Calculated properties

monoclinic Cu<sub>4</sub>Hg<sub>2</sub>PbGeS<sub>6</sub>Se<sub>2</sub> in No. 8; PBEsol; alloy formation enthalpy from the Cm parent compounds Cu<sub>2</sub>HgPbS<sub>3</sub>Se and Cu<sub>2</sub>HgGeS<sub>3</sub>Se 12.59 meV per atom